When monoclinic RbAl(SeO4)2 [C2/m, no. 12] is calculated with r2SCAN, the density is 3.40 g/cm³, the energy above competing phases is 89 meV/atom and the cohesive energy is 4.09 eV/atom.
We ran r²SCAN+rVV10 on tetragonal USbSe [P4/nmm, no. 129] and found that its density is 9.38 g/cm³, its energy above competing phases is -102 meV/atom, its cohesive energy is 5.02 eV/atom and its states at Fermi level is 0.58 per eV per atom.
When CuH2F4 [P21/c] is calculated with r2SCAN, the density is 3.46 g/cm³, the energy above competing phases is 24 meV/atom and the cohesive energy is 3.43 eV/atom.
We ran r2SCAN on monoclinic Co2Be3Si [C2, no. 5] and found that its density is 5.34 g/cm³, its energy above competing phases is 14 meV/atom, its cohesive energy is 4.57 eV/atom and its states at Fermi level is 0.09 per eV per atom.